Computed values

1. amorphous InGaZnO$_{4}$ with a low mass density of 5.24 g cm⁻³, O atom (neighbours Ga at 1.83 Å (which has 4 O), Zn at 1.88 Å (3 O), Zn at 1.90 Å (3 O); 3.32 Å from the defect) at an O vacancy holding one H (charge +1; as H on metal; the missing O was bonded to 1 In and 2 Zn; nearest metals Zn at 1.8 Å, In at 2.2 Å, Zn at 2.9 Å, Ga at 3.1 Å and Ga at 3.2 Å): HSE06 on r²SCAN geometries (remark: such values missed their lab check; a learned potential made the glass) quadrupole coupling C_Q of ¹⁷O 5.72 MHz, field-gradient asymmetry η 0.14